Simulation summary

When TiCrGe (titanium chromium germanide) in Pnma, orthorhombic is calculated with PBEsol+DMFT at 600 K with a fixed double counting, paramagnetic, the paramagnetic DMFT band gap is 0.0 eV, the correlation-induced mass enhancement calculated with DMFT is 1.60, the γ per formula unit (DMFT) is 9.0 mJ/(mol K²), the instantaneous local moment (DFT+DMFT) is 2.25 Bohr magnetons and the long-time local moment from DMFT is 0.80 Bohr magnetons. We ran DFT-r2SCAN on RaAu₂S₂ (radium gold sulfide) in I4₁/amd, tetragonal and found that its magnetic moment per atom is 0.0 μB/atom. When MgO₄P in P-1, triclinic (spin-paired calculation) is calculated with r2SCAN+U, the formation enthalpy is -2.5 eV atom⁻¹. We ran r2SCAN+rVV10 on As₂BiMg₃P in P6₃mc, hexagonal and found that its cell volume per atom is 24 A^3/atom. We ran DFT-r2SCAN on SrV₂H₇ (strontium vanadium hydride) in C2/c, monoclinic (remark: not an altermagnet) and found that its degree of spin polarisation of a current flowing in the best direction is 0.00 %, its largest altermagnetic splitting between spin-up and spin-down bands is 0.00 eV and its avg. altermagnetic splitting ΔE_avg is 0.000 eV. We ran DFT-r2SCAN on ThCoC in P42/mmc (remark: not an altermagnet) and found that its degree of spin polarisation of a current flowing in the best direction is 0.00 %, its largest altermagnetic splitting between spin-up and spin-down bands is 0.00 eV and its avg. altermagnetic splitting ΔE_avg is 0.000 eV. We ran r2SCAN+U on CoSc₂ZrO₆ (cobalt scandium zirconium oxide) in Ibca, orthorhombic and found that its computed smallest direct band-gap energy Eg,dir is 3.31 eV. We ran DFT-r2SCAN on BaIrLuO₆Rb in F-43m, cubic and found that its cell volume per atom is 14 A^3/atom.